Calculated properties

crystal	symmetry	functional	atomic volume [Å3/atom]
Al2 N1 P1	No. 115	LDA	14.5